First-principles data

DFT-HSE06 predicts that interstitial Zn in zinc-blende SiGe (space group F-43m) (an ordered alloy, charge +1, spin 1/2, about Td symmetry, nucleus: Si with 4 Ge at 2.40 Å, 9.91 Å from the atom with the most spin, mean of 12 alike) (remark: the isotropic part lacks core polarization) has a ²⁹Si A-tensor principal component of least magnitude of -2.94 MHz, a ²⁹Si A-tensor principal component of second-largest magnitude of -3.06 MHz and a silicon-29 hyperfine interaction along the principal axis of strongest coupling of -4.13 MHz.
DFT-HSE06 gives Co on Si's site in 3C-SiC (space group F-43m) (3C polytype, charge -2, spin 3/2, about Td symmetry, nucleus: Si with 4 C at 1.82 to 1.90 Å, 3.07 Å from the atom with the most spin, mean of 12 alike) (remark: the isotropic part lacks core polarization) a ²⁹Si A-tensor principal component of least magnitude of -1.73 MHz, a ²⁹Si A-tensor principal component of second-largest magnitude of -2.03 MHz and a silicon-29 hyperfine interaction along the principal axis of strongest coupling of -2.91 MHz.
DFT-HSE06 predicts that a substitutional Ge impurity adjacent to Cu in an interstitial position in diamond cubic silicon (charge 0, spin 1/2, about C2v symmetry, nucleus: Si with 4 Si at 2.35 Å, 4.77 Å from the atom with the most spin, mean of 2 alike) (remark: probably depends on the cell's size; the isotropic part lacks core polarization) has a ²⁹Si A-tensor principal component of least magnitude of -67.3 MHz, a ²⁹Si A-tensor principal component of second-largest magnitude of -67.3 MHz and a silicon-29 hyperfine interaction along the principal axis of strongest coupling of -73.9 MHz.